Relaxed structures from a DFT study of these cases:
- bis(ethylbenzene)molybdenum adsorbed on amorphous MoO3 with 4.1 OH per nm² (a model of molybdenum's native oxide)
- the reaction Mo(PhEt)2 → Mo(PhEt)* + PhEt (Mo(PhEt)2 = bis(ethylbenzene)molybdenum) on amorphous MoO3 with 4.1 OH per nm² (a model of molybdenum's native oxide)
- the reaction O-H* + Mo(PhEt)2 → O-Mo(PhEt)(PhEt·H)* (Mo(PhEt)2 = bis(ethylbenzene)molybdenum) on amorphous MoO3 with 4.1 OH per nm² (a model of molybdenum's native oxide)
- the reaction Mo(PhEt)2 → C16H19Mo* + H* (by C-H scission; Mo(PhEt)2 = bis(ethylbenzene)molybdenum) on amorphous MoO3 with 4.1 OH per nm² (a model of molybdenum's native oxide)

They can include metastable forms and reference structures, such as a clean host or a free molecule. Learned potentials proposed many of the starting structures, and made any amorphous part.

A slab (C8H16Mo25O75), relaxed in r2SCAN+rVV10 with the first 43 atoms held:
124
Lattice="13 0 0 -6.5 11.2583 0 0 0 35" pbc="T T F"
O -2.151 4.494 6
O -0.95 9.185 7.228
O 8.567 1.091 7.396
Mo -2.117 4.834 7.626
O -1.539 6.527 7.747
O 6.435 5.624 7.984
O 9.152 5.327 8.115
O -0.499 4.087 8.322
O 10.257 3.019 8.429
O 5.813 8.746 8.506
O 2.169 2.164 8.592
O 3.189 4.625 8.637
Mo -1.074 8.255 8.609
O 0.763 7.199 8.722
Mo 8.963 1.84 8.828
O 2.924 8.847 8.979
O 7.749 3.328 9.081
Mo 7.602 5.463 9.164
O -2.623 8.65 9.317
O 4.824 2.537 9.488
Mo 2.947 3.269 9.6
O 0.022 9.267 9.84
O 9.829 0.616 9.915
O -0.38 1.605 9.936
O 7.693 7.056 9.885
Mo 1.635 8.255 9.87
Mo -0.291 3.282 9.985
O -5.095 9.765 10.029
O 7.378 1.193 10.089
Mo 6.277 8.704 10.109
O -2.503 11.09 10.23
Mo 6.331 2.698 10.397
O 1.331 3.843 10.587
O 6.424 4.612 10.554
O -1.199 6.78 10.633
O 5.244 7.024 10.683
O 5.21 9.742 10.908
Mo -3.538 9.984 10.949
O 9.081 5.018 10.977
O -1.529 3.874 11.064
O 2.178 7.141 11.236
O 3.85 4.557 11.278
O 2.118 9.838 11.312
Mo 8.997 0.248 11.619
O 3.12 2.16 11.63
O 9.058 2.45 11.695
Mo 4.965 5.731 11.859
O 5.964 2.438 12.047
O -2.662 8.639 11.996
Mo 9.674 4.027 12.263
Mo -1.505 7.22 12.263
O 7.14 8.32 12.444
O -4.08 10.943 12.377
O 10.257 0.205 12.75
O 7.513 0.481 12.779
O 0.134 7.545 12.868
O 0.744 1.929 12.959
O 6.306 5.257 12.986
O -2.134 5.708 12.955
Mo 2.72 1.483 13.142
O 3.945 6.648 13.097
Mo 2.087 7.096 13.211
O 11.086 3.05 13.467
O 8.672 4.393 13.665
O 4.524 0.853 13.785
Mo 6.316 1.103 14.039
O 1.67 5.566 14.144
Mo -0.499 2.275 14.188
O 2.252 8.419 14.211
Mo 7.018 8.384 14.177
O 2.85 3.082 14.376
H 3.482 10.935 14.363
O -2.003 7.976 14.475
O 6.736 2.734 14.601
H -1.921 5.339 14.612
O 5.616 9.308 14.72
Mo 6.743 4.715 14.776
O -4.558 9.127 14.906
O 2.019 0.632 14.97
O 12.073 0.813 15.043
O 7.046 6.745 14.957
H -2.213 10.728 15.086
O 6.612 0.072 15.34
O 0.304 3.406 15.306
O 5.148 4.742 15.301
O 3.385 10.601 15.285
Mo 2.152 4.266 15.507
O -1.866 5.213 15.586
O -2.512 10.333 15.928
H 8.365 6.878 16.033
Mo -2.554 8.305 16.075
O 7.93 4.581 16.29
O 10.089 2.736 16.374
H 3.829 6.632 16.43
Mo 4.856 10.474 16.362
O -3.748 6.869 16.466
H 1.429 7.325 16.546
Mo -4.452 10.957 16.476
Mo 9.762 4.429 16.579
C 3.078 5.951 16.806
O 6.813 10.549 16.78
C 1.731 6.349 16.91
H 10.624 1.442 17.12
O -1.253 7.959 17.076
H -0.281 5.69 17.208
C 3.452 4.666 17.332
C 0.765 5.432 17.291
O 4.535 9.116 17.3
H 4.49 4.378 17.356
O 10.934 0.568 17.524
O -3.848 9.279 17.504
O 2.414 0.847 17.655
H -0.783 3.248 17.669
C 1.128 4.145 17.815
C 2.482 3.829 17.913
H -4.54 8.725 17.881
O 10.114 4.738 18.2
H 0.465 2.197 18.332
H 2.774 2.871 18.321
C 0.082 3.218 18.331
C -0.342 3.627 19.747
H -0.728 4.646 19.762
H -1.136 2.965 20.092
H 0.498 3.556 20.441

A slab (C8H16Mo25O75), relaxed in r2SCAN+rVV10 with the first 43 atoms held:
124
Lattice="13 0 0 -6.5 11.2583 0 0 0 35" pbc="T T F"
O -2.151 4.494 6
O -0.95 9.185 7.228
O 8.567 1.091 7.396
Mo -2.117 4.834 7.626
O -1.539 6.527 7.747
O 6.435 5.624 7.984
O 9.152 5.327 8.115
O -0.499 4.087 8.322
O 10.257 3.019 8.429
O 5.813 8.746 8.506
O 2.169 2.164 8.592
O 3.189 4.625 8.637
Mo -1.074 8.255 8.609
O 0.763 7.199 8.722
Mo 8.963 1.84 8.828
O 2.924 8.847 8.979
O 7.749 3.328 9.081
Mo 7.602 5.463 9.164
O -2.623 8.65 9.317
O 4.824 2.537 9.488
Mo 2.947 3.269 9.6
O 0.022 9.267 9.84
O 9.829 0.616 9.915
O -0.38 1.605 9.936
O 7.693 7.056 9.885
Mo 1.635 8.255 9.87
Mo -0.291 3.282 9.985
O -5.095 9.765 10.029
O 7.378 1.193 10.089
Mo 6.277 8.704 10.109
O -2.503 11.09 10.23
Mo 6.331 2.698 10.397
O 1.331 3.843 10.587
O 6.424 4.612 10.554
O -1.199 6.78 10.633
O 5.244 7.024 10.683
O 5.21 9.742 10.908
Mo -3.538 9.984 10.949
O 9.081 5.018 10.977
O -1.529 3.874 11.064
O 2.178 7.141 11.236
O 3.85 4.557 11.278
O 2.118 9.838 11.312
Mo 8.994 0.247 11.618
O 3.123 2.163 11.616
O 9.059 2.453 11.686
Mo 4.931 5.755 11.885
O -2.691 8.627 11.997
O 5.975 2.437 12.05
Mo 9.678 4.026 12.26
Mo -1.524 7.218 12.261
O 7.149 8.352 12.431
O -4.073 10.955 12.373
O 10.256 0.204 12.746
O 7.517 0.485 12.786
O 6.291 5.233 12.944
O 0.088 7.595 12.881
O 0.753 1.952 12.963
O -2.136 5.693 12.955
Mo 2.723 1.501 13.135
O 3.942 6.581 13.149
Mo 2.038 7.126 13.219
O 11.077 3.042 13.46
O 8.664 4.386 13.659
O 4.535 0.873 13.775
Mo 6.321 1.128 14.038
O 1.532 5.551 14.107
Mo -0.503 2.274 14.187
O 2.256 8.441 14.219
Mo 7.045 8.404 14.165
O 2.857 3.128 14.356
H 3.489 10.93 14.378
O -2.037 7.973 14.486
O 6.726 2.75 14.635
H -1.908 5.342 14.6
O 5.628 9.284 14.727
Mo 6.789 4.749 14.78
O 7.128 6.751 14.921
O -4.554 9.174 14.899
O 2.043 0.666 14.974
O 12.083 0.799 15.033
H -2.204 10.738 15.08
O 6.602 0.1 15.342
O 0.279 3.404 15.316
O 5.206 4.822 15.319
O 3.4 10.601 15.301
Mo 2.118 4.303 15.471
O -1.866 5.234 15.579
O -2.497 10.352 15.928
H 8.397 6.89 16.051
Mo -2.541 8.322 16.095
O 7.969 4.57 16.301
H 3.753 6.679 16.348
O 10.136 2.732 16.368
Mo 4.876 10.486 16.373
O -3.734 6.895 16.517
H 1.345 7.346 16.538
Mo -4.433 10.985 16.476
Mo 9.798 4.421 16.586
C 3.017 5.987 16.736
O 6.833 10.569 16.775
C 1.671 6.373 16.889
H 10.651 1.45 17.129
O -1.221 7.981 17.072
H 4.459 4.428 17.268
C 3.418 4.703 17.259
C 0.729 5.447 17.302
H -0.321 5.697 17.257
O 4.569 9.127 17.312
O 10.954 0.575 17.539
O -3.831 9.308 17.509
O 2.431 0.866 17.661
H -0.779 3.232 17.726
C 1.119 4.164 17.821
C 2.474 3.862 17.881
H -4.52 8.754 17.89
O 10.162 4.733 18.203
H 2.79 2.913 18.292
H 0.497 2.217 18.39
C 0.097 3.232 18.374
C -0.31 3.664 19.788
H -0.711 4.677 19.788
H -1.088 2.998 20.162
H 0.542 3.621 20.468

A slab (C8H16Mo25O75), relaxed in r2SCAN+rVV10 with the first 43 atoms held:
124
Lattice="13 0 0 -6.5 11.2583 0 0 0 35" pbc="T T F"
O -2.151 4.494 6
O -0.95 9.185 7.228
O 8.567 1.091 7.396
Mo -2.117 4.834 7.626
O -1.539 6.527 7.747
O 6.435 5.624 7.984
O 9.152 5.327 8.115
O -0.499 4.087 8.322
O 10.257 3.019 8.429
O 5.813 8.746 8.506
O 2.169 2.164 8.592
O 3.189 4.625 8.637
Mo -1.074 8.255 8.609
O 0.763 7.199 8.722
Mo 8.963 1.84 8.828
O 2.924 8.847 8.979
O 7.749 3.328 9.081
Mo 7.602 5.463 9.164
O -2.623 8.65 9.317
O 4.824 2.537 9.488
Mo 2.947 3.269 9.6
O 0.022 9.267 9.84
O 9.829 0.616 9.915
O -0.38 1.605 9.936
O 7.693 7.056 9.885
Mo 1.635 8.255 9.87
Mo -0.291 3.282 9.985
O -5.095 9.765 10.029
O 7.378 1.193 10.089
Mo 6.277 8.704 10.109
O -2.503 11.09 10.23
Mo 6.331 2.698 10.397
O 1.331 3.843 10.587
O 6.424 4.612 10.554
O -1.199 6.78 10.633
O 5.244 7.024 10.683
O 5.21 9.742 10.908
Mo -3.538 9.984 10.949
O 9.081 5.018 10.977
O -1.529 3.874 11.064
O 2.178 7.141 11.236
O 3.85 4.557 11.278
O 2.118 9.838 11.312
Mo 9.02 0.248 11.629
O 3.113 2.154 11.63
O 9.053 2.457 11.704
Mo 4.965 5.729 11.854
O -2.667 8.634 11.993
O 5.973 2.443 12.05
Mo 9.673 4.03 12.266
Mo -1.501 7.226 12.262
O 7.125 8.316 12.441
O -4.077 10.937 12.381
O 10.329 0.214 12.668
O 7.541 0.487 12.821
O 0.732 1.907 12.948
O 0.138 7.573 12.864
O 6.313 5.266 12.988
O -2.124 5.711 12.955
Mo 2.719 1.475 13.145
O 3.928 6.649 13.088
Mo 2.085 7.107 13.202
O 11.085 3.051 13.463
O 8.68 4.406 13.674
O 4.539 0.865 13.778
Mo 6.33 1.111 14.051
O 1.626 5.57 14.089
Mo -0.512 2.252 14.173
O 2.261 8.433 14.244
Mo 6.987 8.404 14.17
O 2.845 3.105 14.352
O -2.007 7.987 14.467
O 6.735 2.749 14.619
H -1.929 5.344 14.608
O 5.575 9.336 14.683
Mo 6.729 4.727 14.77
O -4.586 9.143 14.892
H 2.812 9.768 14.893
O 2.019 0.66 14.963
O 7.01 6.766 14.956
O 12.023 0.808 15.052
H -2.222 10.738 15.074
O 0.292 3.395 15.275
O 5.136 4.75 15.298
O 3.257 10.542 15.329
O 6.603 0.088 15.363
Mo 2.131 4.276 15.474
O -1.876 5.212 15.582
O -2.524 10.34 15.914
H 8.343 6.898 16.018
Mo -2.569 8.323 16.062
O 7.904 4.612 16.292
Mo 4.787 10.5 16.311
O 10.047 2.758 16.397
H 3.777 6.659 16.394
O -3.764 6.881 16.438
H 1.362 7.33 16.518
Mo -4.47 10.984 16.482
Mo 9.738 4.458 16.577
C 3.029 5.972 16.768
O 6.808 10.614 16.766
C 1.679 6.359 16.879
H 10.55 1.463 17.094
O -1.275 7.972 17.071
H -0.325 5.691 17.196
O 4.646 9.106 17.24
H 4.456 4.417 17.333
C 3.415 4.694 17.303
C 0.722 5.437 17.269
O 10.85 0.57 17.483
O -3.872 9.292 17.489
H -0.808 3.239 17.641
O 2.422 0.868 17.661
C 1.096 4.151 17.787
C 2.453 3.848 17.884
H -4.568 8.742 17.863
O 10.095 4.781 18.194
H 0.45 2.196 18.299
H 2.754 2.893 18.292
C 0.059 3.214 18.302
C -0.364 3.615 19.72
H -0.759 4.631 19.74
H -1.151 2.946 20.067
H 0.478 3.55 20.411

A slab (C8H16Mo25O75), relaxed in r2SCAN+rVV10 with the first 43 atoms held:
124
Lattice="13 0 0 -6.5 11.2583 0 0 0 35" pbc="T T F"
O -2.151 4.494 6
O -0.95 9.185 7.228
O 8.567 1.091 7.396
Mo -2.117 4.834 7.626
O -1.539 6.527 7.747
O 6.435 5.624 7.984
O 9.152 5.327 8.115
O -0.499 4.087 8.322
O 10.257 3.019 8.429
O 5.813 8.746 8.506
O 2.169 2.164 8.592
O 3.189 4.625 8.637
Mo -1.074 8.255 8.609
O 0.763 7.199 8.722
Mo 8.963 1.84 8.828
O 2.924 8.847 8.979
O 7.749 3.328 9.081
Mo 7.602 5.463 9.164
O -2.623 8.65 9.317
O 4.824 2.537 9.488
Mo 2.947 3.269 9.6
O 0.022 9.267 9.84
O 9.829 0.616 9.915
O -0.38 1.605 9.936
O 7.693 7.056 9.885
Mo 1.635 8.255 9.87
Mo -0.291 3.282 9.985
O -5.095 9.765 10.029
O 7.378 1.193 10.089
Mo 6.277 8.704 10.109
O -2.503 11.09 10.23
Mo 6.331 2.698 10.397
O 1.331 3.843 10.587
O 6.424 4.612 10.554
O -1.199 6.78 10.633
O 5.244 7.024 10.683
O 5.21 9.742 10.908
Mo -3.538 9.984 10.949
O 9.081 5.018 10.977
O -1.529 3.874 11.064
O 2.178 7.141 11.236
O 3.85 4.557 11.278
O 2.118 9.838 11.312
Mo 9.017 0.248 11.629
O 3.113 2.157 11.618
O 9.054 2.459 11.696
Mo 4.931 5.755 11.88
O -2.693 8.621 11.992
O 5.98 2.44 12.052
Mo 9.673 4.03 12.264
Mo -1.519 7.223 12.261
O 7.138 8.346 12.426
O -4.069 10.946 12.379
O 10.329 0.215 12.665
O 7.546 0.494 12.827
O 0.735 1.92 12.949
O 6.289 5.243 12.942
O 0.099 7.618 12.873
O -2.127 5.699 12.956
Mo 2.72 1.489 13.139
O 3.932 6.591 13.143
Mo 2.04 7.143 13.206
O 11.072 3.044 13.459
O 8.664 4.405 13.665
O 4.546 0.881 13.769
Mo 6.333 1.132 14.051
O 1.525 5.574 14.065
Mo -0.517 2.253 14.171
Mo 7.013 8.421 14.158
O 2.852 3.145 14.329
O 2.264 8.457 14.252
O -2.037 7.981 14.472
O 6.727 2.761 14.644
H -1.918 5.343 14.603
O 5.589 9.316 14.684
Mo 6.775 4.759 14.78
O 7.085 6.772 14.923
O -4.581 9.186 14.886
H 2.829 9.772 14.904
O 2.039 0.691 14.966
O 12.035 0.802 15.051
H -2.211 10.744 15.066
O 0.276 3.401 15.272
O 5.186 4.821 15.304
O 3.279 10.544 15.342
O 6.597 0.108 15.362
Mo 2.11 4.309 15.441
O -1.874 5.225 15.58
O -2.509 10.353 15.91
H 8.375 6.908 16.036
Mo -2.554 8.335 16.078
O 7.943 4.595 16.31
H 3.735 6.693 16.337
Mo 4.808 10.508 16.322
O 10.092 2.75 16.4
O -3.747 6.901 16.485
H 1.315 7.348 16.52
Mo -4.451 11.001 16.477
Mo 9.773 4.446 16.592
C 2.998 5.998 16.716
O 6.827 10.625 16.76
C 1.647 6.376 16.866
H 10.578 1.462 17.111
O -1.239 7.988 17.061
C 3.401 4.717 17.242
H -0.342 5.695 17.228
O 4.677 9.109 17.246
H 4.444 4.449 17.259
C 0.708 5.447 17.273
O 10.874 0.568 17.503
O -3.851 9.312 17.491
O 2.44 0.875 17.664
H -0.799 3.231 17.668
C 2.458 3.866 17.847
C 1.1 4.159 17.777
H -4.544 8.759 17.868
O 10.141 4.773 18.205
H 0.48 2.2 18.303
H 2.775 2.914 18.251
C 0.08 3.215 18.312
C -0.321 3.612 19.738
H -0.721 4.625 19.765
H -1.097 2.937 20.099
H 0.535 3.552 20.413

A slab (C16H26Mo25O75, net moment 2 μB), relaxed in r2SCAN+rVV10 with the first 43 atoms held:
142
Lattice="13 0 0 -6.5 11.2583 0 0 0 35" pbc="T T F"
O -2.15 4.494 6
O -0.95 9.185 7.229
O 8.567 1.091 7.396
Mo -2.117 4.834 7.626
O -1.539 6.527 7.747
O 6.435 5.624 7.984
O 9.152 5.327 8.115
O -0.499 4.086 8.322
O 10.257 3.019 8.43
O 5.812 8.746 8.506
O 2.169 2.164 8.592
O 3.189 4.625 8.637
Mo -1.074 8.255 8.609
O 0.763 7.199 8.722
Mo 8.962 1.84 8.828
O 2.924 8.847 8.979
O 7.749 3.328 9.081
Mo 7.602 5.463 9.164
O -2.623 8.65 9.317
O 4.824 2.537 9.488
Mo 2.947 3.269 9.6
O 0.022 9.267 9.84
O 9.829 0.616 9.915
O -0.38 1.605 9.937
O 7.693 7.056 9.885
Mo 1.635 8.255 9.87
Mo -0.29 3.282 9.985
O -5.095 9.765 10.029
O 7.378 1.193 10.089
Mo 6.277 8.704 10.109
O -2.503 11.09 10.23
Mo 6.331 2.698 10.397
O 1.331 3.843 10.587
O 6.424 4.612 10.554
O -1.199 6.78 10.633
O 5.244 7.024 10.683
O 5.21 9.742 10.908
Mo -3.538 9.984 10.949
O 9.081 5.018 10.977
O -1.529 3.874 11.064
O 2.178 7.141 11.236
O 3.85 4.557 11.278
O 2.118 9.838 11.312
O 3.02 2.054 11.418
Mo 9.026 0.253 11.626
O 9.081 2.444 11.692
Mo 4.912 5.756 11.891
O -2.677 8.622 12.034
O 6.006 2.445 12.059
Mo -1.505 7.236 12.249
Mo 9.662 4.033 12.281
O -4.109 10.89 12.337
O 7.205 8.303 12.403
O 10.329 0.192 12.666
O 0.149 7.725 12.805
O 7.565 0.504 12.891
O -2.182 5.782 12.937
O 0.817 1.909 13.011
Mo 2.749 1.712 13.101
O 6.092 5.125 13.089
O 3.908 6.684 13.085
Mo 1.979 7.074 13.207
O 4.535 0.839 13.469
O 11.094 3.106 13.488
O 8.567 4.367 13.596
O 3.197 3.152 13.841
O 1.492 5.608 13.874
Mo 6.241 1.135 13.966
Mo 7.165 8.395 14.133
Mo -0.54 2.236 14.226
O 2.212 8.232 14.459
O 6.58 2.729 14.667
O -1.833 7.982 14.701
O 5.802 9.348 14.686
O 2.302 0.744 14.919
Mo 6.746 4.721 14.914
O 7.138 6.732 14.875
O -4.354 9.071 14.851
O 11.883 0.741 14.961
H 2.922 9.451 15.044
O 6.316 0.065 15.312
O 0.144 3.166 15.454
O 3.366 10.237 15.495
O -2.028 5.022 15.62
O 5.35 4.841 15.808
H -1.563 10.711 15.772
H 8.339 6.819 15.906
Mo -2.642 8.332 16.162
O -2.383 10.302 16.185
O 8.106 4.513 16.283
Mo 4.95 10.483 16.345
H 1.101 6.078 16.363
O -3.839 6.916 16.457
Mo -4.301 11.167 16.479
H 0.98 8.472 16.653
O -6.051 10.899 16.659
Mo 9.897 4.507 16.813
O 10.261 2.823 17.068
H 2.63 8.319 17.14
H 10.676 1.452 17.327
H 2.455 5.509 17.32
O 5.119 9.102 17.304
H 0.105 4.068 17.353
C 1.415 5.868 17.388
O -1.57 7.793 17.451
C 1.613 8.415 17.546
O -4.067 9.359 17.472
O 10.944 0.475 17.552
O 2.597 1.05 17.647
H -4.899 8.886 17.588
H 1.671 10.552 17.73
C 0.482 4.851 17.999
C 1.327 7.124 18.228
O -2.625 5.331 18.387
C 1.486 9.686 18.365
Mo -0.993 6.372 18.837
H 0.48 9.788 18.78
H -2.198 9.872 19.062
H 2.207 9.72 19.185
C 0.458 4.663 19.391
C 1.16 7.013 19.595
H 0.037 3.763 19.826
H -4.823 8.75 19.861
C -2.296 9.782 20.149
C 0.74 5.779 20.209
H 1.231 7.901 20.214
H -4.175 10.878 20.183
C -4.13 8.031 20.278
H 3.745 0.619 20.409
H 7.379 6.505 20.442
C -2.799 8.404 20.483
C 8.415 6.766 20.624
H -1.289 9.895 20.562
C -3.193 10.909 20.655
C -1.938 7.453 21.057
C 9.272 5.836 21.203
H 0.654 5.717 21.286
C -2.406 6.182 21.43
H -0.941 7.767 21.352
H 8.913 4.85 21.467
H -3.327 10.849 21.737
H -1.736 5.484 21.918

A slab (C16H26Mo25O75), relaxed in r2SCAN+rVV10 with the first 43 atoms held:
142
Lattice="13 0 0 -6.5 11.2583 0 0 0 35" pbc="T T F"
O -2.15 4.494 6
O -0.95 9.185 7.228
O 8.567 1.091 7.396
Mo -2.117 4.834 7.626
O -1.539 6.527 7.747
O 6.435 5.624 7.984
O 9.152 5.327 8.115
O -0.499 4.086 8.322
O 10.257 3.019 8.43
O 5.812 8.746 8.506
O 2.169 2.164 8.592
O 3.189 4.625 8.637
Mo -1.074 8.255 8.609
O 0.763 7.199 8.722
Mo 8.962 1.84 8.828
O 2.924 8.847 8.979
O 7.749 3.328 9.081
Mo 7.602 5.463 9.164
O -2.623 8.65 9.317
O 4.824 2.537 9.488
Mo 2.947 3.269 9.6
O 0.022 9.267 9.84
O 9.829 0.616 9.915
O -0.38 1.605 9.936
O 7.693 7.056 9.885
Mo 1.635 8.255 9.87
Mo -0.29 3.282 9.985
O -5.095 9.765 10.029
O 7.378 1.193 10.089
Mo 6.277 8.704 10.109
O -2.503 11.09 10.23
Mo 6.331 2.698 10.397
O 1.331 3.843 10.587
O 6.424 4.612 10.554
O -1.199 6.78 10.633
O 5.244 7.024 10.683
O 5.21 9.742 10.908
Mo -3.538 9.984 10.949
O 9.081 5.018 10.977
O -1.529 3.874 11.064
O 2.178 7.141 11.236
O 3.85 4.557 11.278
O 2.118 9.838 11.312
O 3.016 2.063 11.475
Mo 9.02 0.253 11.623
O 9.081 2.451 11.677
Mo 4.894 5.771 11.895
O 5.948 2.418 12.045
O -2.723 8.582 11.961
Mo 9.719 4.027 12.241
Mo -1.499 7.252 12.253
O 7.233 8.267 12.351
O -4.082 10.902 12.355
O 10.323 0.21 12.666
O 0.177 7.748 12.742
O 7.536 0.508 12.828
O -2.144 5.787 12.967
Mo 2.72 1.699 13.146
O 0.8 1.973 13.065
O 6.081 5.182 13.103
O 3.867 6.666 13.105
Mo 1.93 7.001 13.206
O 11.061 3.052 13.498
O 8.605 4.368 13.597
O 4.483 0.79 13.687
O 1.417 5.478 13.706
O 3.222 3.118 13.909
Mo 6.282 1.144 13.988
Mo 7.174 8.369 14.084
Mo -0.601 2.177 14.28
O -1.783 8.236 14.384
O 6.678 2.754 14.596
O 2.113 8.019 14.59
O 5.691 9.186 14.578
Mo 7.058 4.738 14.765
O -4.448 9.223 14.769
O 7.347 6.729 14.861
O 11.856 0.641 14.963
O 2.052 0.816 14.995
H 2.746 9.32 15.001
H -2.289 10.977 15.018
O 6.549 0.159 15.338
O 3.249 10.155 15.298
H 3.265 4.95 15.433
O -0.079 3.129 15.569
H 8.86 6.769 15.786
O 5.639 4.71 15.928
O -2.503 10.559 15.889
Mo -2.352 8.548 15.979
Mo 4.81 10.25 16.208
O 8.25 4.475 16.288
O -3.325 6.953 16.301
H 2.148 2.968 16.411
Mo -4.487 11.031 16.441
C 2.962 4.961 16.471
O 6.824 10.512 16.614
H 3.728 6.938 16.857
H 6.855 1.709 17.016
O 9.847 2.444 16.975
C 2.315 3.845 17.016
O -1.046 8.317 17.004
O 4.836 8.824 17.107
H 10.525 1.117 17.303
C 3.19 6.093 17.27
O -3.802 9.321 17.388
O 10.864 0.188 17.509
Mo 4.877 3.967 17.507
H -2.953 5.914 17.493
O 2.243 0.841 17.73
H 4.596 0.995 17.709
H -4.486 8.696 17.656
C 6.36 2.275 17.799
Mo 9.036 3.736 17.768
H 2.017 8.73 17.765
H 7.526 6.368 17.94
C 5.037 1.868 18.165
O -2.946 5.224 18.209
C 6.96 3.422 18.342
C 1.743 3.948 18.295
H 5.913 6.95 18.339
C 2.646 6.185 18.557
H 1.181 3.108 18.682
C 6.876 6.668 18.765
C 1.852 8.541 18.827
H 0.81 8.242 18.944
C 1.884 5.109 19.037
C 6.176 4.257 19.232
H 7.308 7.553 19.241
H 3.831 7.81 19.248
C 4.437 2.492 19.304
C 2.802 7.453 19.341
H 2.016 9.475 19.367
O 9.188 3.074 19.561
H 3.481 2.129 19.657
C 4.981 3.662 19.811
C 6.726 5.548 19.793
H 1.412 5.187 20.01
H 8.488 2.781 20.146
H 7.7 5.342 20.252
H 2.61 7.259 20.4
H 4.449 4.215 20.578
H 6.065 5.884 20.597

A slab (C16H26Mo25O75), relaxed in r2SCAN+rVV10 with the first 43 atoms held:
142
Lattice="13 0 0 -6.5 11.2583 0 0 0 35" pbc="T T F"
O -2.15 4.494 6
O -0.95 9.185 7.228
O 8.567 1.091 7.396
Mo -2.117 4.834 7.626
O -1.539 6.527 7.747
O 6.435 5.624 7.984
O 9.152 5.327 8.115
O -0.499 4.086 8.322
O 10.257 3.019 8.43
O 5.812 8.746 8.506
O 2.169 2.164 8.592
O 3.189 4.625 8.637
Mo -1.074 8.255 8.609
O 0.763 7.199 8.722
Mo 8.962 1.84 8.828
O 2.924 8.847 8.979
O 7.749 3.328 9.081
Mo 7.602 5.463 9.164
O -2.623 8.65 9.317
O 4.824 2.537 9.488
Mo 2.947 3.269 9.6
O 0.022 9.267 9.84
O 9.829 0.616 9.915
O -0.38 1.605 9.936
O 7.693 7.056 9.885
Mo 1.635 8.255 9.87
Mo -0.29 3.282 9.985
O -5.095 9.765 10.029
O 7.378 1.193 10.089
Mo 6.277 8.704 10.109
O -2.503 11.09 10.23
Mo 6.331 2.698 10.397
O 1.331 3.843 10.587
O 6.424 4.612 10.554
O -1.199 6.78 10.633
O 5.244 7.024 10.683
O 5.21 9.742 10.908
Mo -3.538 9.984 10.949
O 9.081 5.018 10.977
O -1.529 3.874 11.064
O 2.178 7.141 11.236
O 3.85 4.557 11.278
O 2.118 9.838 11.312
O 3.035 2.048 11.46
Mo 9.027 0.264 11.634
O 9.136 2.439 11.618
Mo 4.916 5.752 11.881
O -2.676 8.6 11.983
O 5.974 2.484 12.063
Mo 9.712 4.019 12.237
O 7.392 8.307 12.192
Mo -1.5 7.23 12.26
O -4.075 10.894 12.355
O 10.344 0.204 12.659
O 0.181 7.749 12.707
O 7.594 0.651 12.882
O 0.802 1.897 12.984
O -2.159 5.746 12.951
Mo 2.752 1.677 13.138
O 3.816 6.686 13.073
O 5.999 5.232 13.244
Mo 1.94 6.997 13.156
O 11.101 2.985 13.53
O 8.544 4.264 13.547
O 1.388 5.486 13.617
O 4.553 0.805 13.65
O 3.201 3.12 13.881
Mo 7.408 8.369 13.932
Mo 6.293 1.27 14.03
Mo -0.551 2.061 14.226
O -1.744 8.045 14.424
O 5.872 9.072 14.453
O 7.651 6.713 14.607
O 2.011 8.089 14.596
O 6.452 2.952 14.711
O -4.26 9.217 14.688
Mo 7.06 4.787 14.809
H 2.534 8.957 14.781
O 11.96 0.502 14.93
O 2.155 0.75 14.916
H -2.139 10.808 14.994
O 3.423 10.009 15.202
O 6.63 0.342 15.387
O 0.114 3.01 15.471
H -0.647 4.498 15.839
H 3.536 6.52 15.781
H 8.868 6.789 15.791
O -2.351 10.431 15.873
H 3.259 4.069 16.014
Mo -2.279 8.406 16.025
Mo 4.938 10.071 16.009
O -1.348 5.142 16.095
O 5.91 5.573 16.088
O 8.379 4.549 16.163
O -3.356 6.86 16.396
Mo -4.336 10.991 16.396
C 2.993 6.117 16.635
O -5.998 10.415 16.578
C 2.771 4.735 16.714
O 10.427 2.714 16.812
O 5.018 8.453 16.821
Mo 10.123 4.397 16.858
O -0.962 8.177 17.029
H 10.796 0.866 17.288
H 2.457 8.063 17.386
O -3.716 9.248 17.361
Mo 5.335 6.601 17.523
C 2.328 6.992 17.505
H -4.457 8.646 17.488
O 4.515 11.184 17.453
O 2.412 0.822 17.657
H 1.689 3.187 17.717
C 1.887 4.25 17.66
O 10.04 4.819 18.505
C 1.234 5.131 18.528
H 7.953 5.427 18.548
C 1.452 6.507 18.481
H 5.993 3.919 18.878
C 7.002 5.826 18.872
H 0.615 8.406 18.892
C 6.871 7.241 19.032
H 7.754 7.865 18.977
C 5.909 4.977 19.098
H 6.016 9.787 19.068
H 0.526 4.728 19.243
H -1.225 6.666 19.248
H 3.76 4.925 19.433
C 4.643 5.543 19.358
C 0.781 7.469 19.428
H 3.542 9.649 19.541
C 5.676 7.775 19.623
C 4.573 6.939 19.736
C 5.632 9.241 19.936
C -0.531 6.983 20.027
H 3.62 7.34 20.049
H 1.479 7.711 20.242
C 4.275 9.792 20.336
H 4.35 10.864 20.512
H -1.002 7.784 20.598
H -0.386 6.14 20.706
H 6.365 9.415 20.734
H 3.9 9.325 21.249
